Calculations on KHTeO3 (P-1, triclinic) with MACE-MPA-0 (machine-learned potential) yield a bulk modulus B of 11 GPa.
Calculations on Mg4Co2NiZn (R-3m, rhombohedral) with GGA-PBEsol yield a bulk modulus B of 91 GPa.
Calculations on Au2AgSn (P4/mmm) with HSE06 yield a bulk modulus B of 99 GPa.
Calculations on Ru2AgNiAl4 (P4mm, tetragonal) with r²SCAN yield a bulk modulus B of 161 GPa.
Calculations on Pd6AuCu (P4/mmm) with GGA-PBEsol yield a bulk modulus B of 197 GPa.
With rVV10, we obtain for C34H24Se2 (C2/c, monoclinic) a bulk modulus B of 15 GPa.
With PET-OMAD-S (machine-learned potential), we obtain for AlCuSSe (C2/m, monoclinic) a bulk modulus B of 75 GPa.
With r²SCAN, we obtain for Fe7Pb (I4/mmm, tetragonal) a bulk modulus B of 138 GPa.
With Stillinger-Weber (force field), we obtain for ordered HgSe0.5Te0.5 (R3m, rhombohedral) a bulk modulus B of 46 GPa.
Calculations on Pt3AuAs8 (R-3) with PET-MAD-S 1.6 (machine-learned potential) yield a bulk modulus B of 118 GPa.
Calculations on Pt2ZnGe2 (P-3m1, trigonal) (at 8 GPa) with HSEsol yield a bulk modulus B of 195 GPa.
With MACE-MPA-0 (machine-learned potential), we obtain for Y2TiHf3Ir6 (Immm, orthorhombic) a bulk modulus B of 158 GPa.
Calculations on Be2Cd2Se3Te (C2, monoclinic) with PET-MAD-S 1.6+D3(BJ) (machine-learned potential) yield a bulk modulus B of 59 GPa.
With LDA, we obtain for Fe9Co2Pd (P4/mmm, tetragonal) a bulk modulus B of 227 GPa.
Calculations on Na3TaSeTe3 (R3m, rhombohedral) with GGA-PBEsol yield a bulk modulus B of 19 GPa.
With GGA-PBEsol, we obtain for PdAu5Ag4 (Cmmm, orthorhombic) a bulk modulus B of 155 GPa.